Task: estimate the DFT-PBEsol result for the Ti_Sn defect in stannite-type SnHgCu2Te4 (1 in 4).
Answer: computed E_gap (HOMO-LUMO) 0.000 eV

Task: estimate the DFT (r2SCAN) result for Sn substituting for B (site 1 of 2) in MnB4O7 [Cmcm] (1 in 16) (remark: doubtful).
Answer: computed E_gap (HOMO-LUMO) 0.960 eV

Task: estimate the AM05 result for the Ba_Sr defect in strontium boride [#221] (1 in 8).
Answer: computed E_gap (HOMO-LUMO) 0.000 eV

Q: What does DFT-PBEsol give for As substituting for Se in CdGa4Sb4Se [Cm] (1 in 4)?
A: The computed E_gap (HOMO-LUMO) is 0.000 eV.